{"compound": "C16H4F10N4", "space_group": "P-1", "method": "r²SCAN+rVV10", "C11 [GPa]": 22.7, "C12 [GPa]": 14.6, "C13 [GPa]": 10.1, "C22 [GPa]": 29.8, "C23 [GPa]": 10.9, "C33 [GPa]": 28.6}